monoclinic BaCO3·H2O in P2_1/m, #11 by HSE06 → theoretical VBM–CBM gap 6.20 eV
tetragonal potassium tetrafluoroborate (KBF4) in P4/n, #85 by DD-r2SCANH → theoretical VBM–CBM gap 15.03 eV
cubic WYbBa2O6 in Fm-3m, #225 by r²SCAN → theoretical VBM–CBM gap 0.00 eV
rhombohedral silver tantalate (AgTaO3) in R-3c, #167 by r²SCAN → theoretical VBM–CBM gap 2.34 eV
MgMoTeO6 in P21212 by HSE06 → theoretical VBM–CBM gap 4.25 eV
CuCd2GaSe4 in I-42m by r2SCANh → theoretical VBM–CBM gap 1.23 eV
cubic HgTl2F6 in F-43m, #216 by r²SCAN → theoretical VBM–CBM gap 1.72 eV
tetragonal LuAgS2 in I4_1md, #109 by PBE → theoretical VBM–CBM gap 0.84 eV